W2SSeTe2 (space group P3m1) was studied in LDA, where its effective mass of electrons equals 0.44 m_e. SrCaO2 (space group P-6m2) was studied in PBE, where its effective mass of electrons equals 0.75 m_e. Within PBEsol, In3GaO6 (space group R3) (+1% biaxial strain in the (0001) plane) is found to have an effective mass of electrons of 0.15 m_e. SnSiO4 (space group C222_1) was studied in PBE+D3(BJ), where its effective mass of electrons equals 0.53 m_e.